Calculated properties

Calculations on CdZnBe2Se4 [No. 6] with B3LYP (remark: doubtful: it includes the strain energy of another functional's geometry) yield a mixing enthalpy with respect to Pmn21 BeZnSe2 and Pmn21 BeCdSe2 of 6.678 meV per atom.